DFT results

Formula  Case  Method  Remark  E_vac − E_CBM [eV]
WS2  atomically thin sheet, parallel-stacked bilayer, S on top of S  LDA  -  4.08
ZrSSe  sheet, two layers, turned 180°, S over Zr  optB88-vdW  doubtful  5.62
InGaSSe  atomically thin sheet, untwisted bilayer, Se facing a hollow of the other layer  revPBE+D3(BJ)  -  4.48
SnBiSbTe4  atomically thin sheet, bilayer, one layer rotated by 180°, Te directly above Bi  LDA  doubtful  4.60
SnO2  atomically thin sheet  r2SCAN+D3(BJ)  -  5.54
SnS2  atomically thin sheet, parallel-stacked bilayer, S on top of S  LDA  -  5.47
BiSbSTe2  sheet, two layers, parallel, Te over S  HSE06  doubtful  5.61
WSSe  atomically thin sheet, bilayer, one layer rotated by 180°, Se directly above W  r2SCAN  doubtful  4.68
CdCl2  atomically thin sheet, bilayer, one layer rotated by 180°, Cl directly above Cl  HSE06  -  3.71
WSeTe  atomically thin sheet  BLYP  doubtful  3.64
MoSTe  atomically thin sheet, untwisted bilayer, S facing a hollow of the other layer  LDA  doubtful  3.54
InSe  atomically thin sheet, bilayer, one layer rotated by 180°, Se directly above In  PBE+D3(BJ)  -  4.58